DFT results

Compound; Symmetry; Case; Theory; Result
Pd2Ni3; I4/mmm; (110) surface, 7.6 Å film; MEAM (force field); surface energy 1.78 J/m²
CSi₃; R3m; -; PBE+D4; "density of states within about 0.2 eV of the Fermi level 0.221 states/eV per atom; mean Fermi velocity 7.906 10⁵ m/s"
In2Al2PAs3; Pmm2; -; DFT-PBEsol; volume 24.7 Å³ per atom
In₂SeS; R3m; 2D sheet, 2 layers; PBE+D3(BJ); calculated smallest direct gap 1.221 eV